MoOF2* → MoF2* + O* on Mo(111); rev-vdW-DF2 (remark: this method missed its lab check); activation barrier relative to the adsorbed reactant 0.78 eV
CH2C(C)C(CH2)O* fragmentation step giving CH2CO* + CH2CC* on an Ru(10-11) slab; RPBE//rev-vdW-DF2; activation barrier relative to the adsorbed reactant 0.49 eV